Simulation summary

compound	symmetry	case	method	remark	result
zirconium platinum selenide (ZrPt$_{2}$Se$_{6}$)	No. 164	-	r²SCAN-L	-	density of states within about 0.2 eV of the Fermi level 0.102 states/eV per atom
copper bismuth vanadium oxide (CuBi$_{2}$VO$_{6}$)	No. 12	-	r2SCAN meta-GGA	doubtful: a missing or small moment may come from starting with too little spin, or none	density of states within about 0.2 eV of the Fermi level 0.220 states/eV per atom
intermetallic Fe$_{2}$RuCd$_{3}$	No. 123	-	HSE06 hybrid DFT	-	density of states within about 0.2 eV of the Fermi level 0.294 states/eV per atom; spin polarisation near the Fermi level -10.07 %; largest spin moment on one atom 3.122 μB
ordered Ba$_{0.5}$Sr$_{0.5}$CuAs	No. 164	-	optB88-vdW	-	density of states within about 0.2 eV of the Fermi level 0.106 states/eV per atom
tantalum platinum germanide (TaPtGe)	No. 11	-	LDA+SOC	-	density of states within about 0.2 eV of the Fermi level 0.382 states/eV per atom
intermetallic Pt$_{2}$MgGa	No. 123	in the unit cell of Pt$_{2}$AgGa	DFT (PBEsol)	-	density of states within about 0.2 eV of the Fermi level 0.245 states/eV per atom; mean Fermi velocity 8.784 10⁵ m/s; Drude plasma energy (mean over directions) 6.441 eV; Drude plasma energy (in the basal plane) 6.155 eV; Drude plasma energy (along c) 6.979 eV; resistivity times mean free path, ρλ (mean over directions) 13.04 10⁻¹⁶ Ω m²
zirconium gallium nitride (Zr$_{2}$GaN)	No. 194	in the unit cell of Ti$_{2}$GaN	r2SCAN meta-GGA	-	density of states within about 0.2 eV of the Fermi level 0.252 states/eV per atom
V3S3SeTe2	Cm	on the lattice of Mo3S3SeTe2	DFT-LDA	-	density of states within about 0.2 eV of the Fermi level 1.043 states/eV per atom; largest spin moment on one atom 0.000 μB
TiGe	Cmcm	-	r2SCAN meta-GGA	-	density of states within about 0.2 eV of the Fermi level 0.478 states/eV per atom; mean Fermi velocity 2.857 10⁵ m/s
niobium titanium carbide (NbTiC)	No. 129	-	r2SCAN meta-GGA	-	density of states within about 0.2 eV of the Fermi level 0.603 states/eV per atom; Drude plasma energy (mean over directions) 4.538 eV; Drude plasma energy (in the basal plane) 5.419 eV; resistivity times mean free path, ρλ (mean over directions) 11.84 10⁻¹⁶ Ω m²; resistivity times mean free path, ρλ (in the basal plane) 8.357 10⁻¹⁶ Ω m²
magnesium nickel phosphide (MgNiP)	No. 194	-	BLYP	-	density of states within about 0.2 eV of the Fermi level 0.534 states/eV per atom
magnesium palladium copper silicide (MgPdCuSi)	No. 216	-	WC	-	density of states within about 0.2 eV of the Fermi level 0.266 states/eV per atom; mean Fermi velocity 9.612 10⁵ m/s
intermetallic NbIr$_{4}$	No. 87	-	MS1	-	density of states within about 0.2 eV of the Fermi level 0.771 states/eV per atom
Bi$_{2}$O$_{2}$Te	No. 139	biaxially strained by +1.6% in the (001) plane	DFT (PBEsol)	-	density of states within about 0.2 eV of the Fermi level 0.059 states/eV per atom; energy relative to the unstrained cell 5.317 meV/atom; mean in-plane stress, positive in tension 2.634 GPa
intermetallic Ta$_{2}$Co	No. 140	biaxially strained by -2% in the (001) plane	DFT (PBEsol)	-	density of states within about 0.2 eV of the Fermi level 0.806 states/eV per atom; energy relative to the unstrained cell 17.49 meV/atom; mean in-plane stress, positive in tension -9.517 GPa
Ca2AuMg	P4/mmm	on the lattice of Ca2AuAg	OFR2	-	density of states within about 0.2 eV of the Fermi level 0.756 states/eV per atom; mean Fermi velocity 4.967 10⁵ m/s